Computed values

Formula  Space group  Functional  Remark  ΔEf [eV per atom]
HfMoC  P3m1  RPBE  doubtful: it includes the strain energy of another functional's geometry  -0.45
InGaSe2  P4/nbm  r2SCAN+SOC  doubtful: it includes the strain energy of another functional's geometry  -0.48